Computed values

compound, symmetry, theory, result
hexagonal ZrRuB, #189, DFT (r2SCAN), volume per atom 13.3 Å³/atom
rhombohedral Na3(CO3)F, #155, DD-r2SCANH, calculated band gap Eg 8.62 eV